LiSr3IrO6 [R-3c], Ir-site Fe (Fe(Ir)), 1/4 substitution by HSE06 (remark: doubtful) → total spin magnetic moment of the cell 5 Bohr magnetons, maximum spin magnetic moment on a single atom 2.913 Bohr magnetons
Ag5AuCu10 [Immm] by PBEsol → mean atomic volume 14 A^3/atom
Sr3Pd2As3 [P2_1/m], neutral Sr vacancy (V(Sr)) (9-fold site), 32-atom simulation cell by r2SCAN → mean outward relaxation of the nearest neighbours around the defect -0.044 Å, maximum atomic displacement in the host lattice 0.225 Å
TiAu2 [I4/mmm], Pt substituting for Ti, 1 in 9 by r2SCAN → unit cell dimension a 3.436 Å, c 8.576 Å, average distance from the dopant site to its 10 nearest neighbors 2.859 Å, change in average atomic volume 0.037 %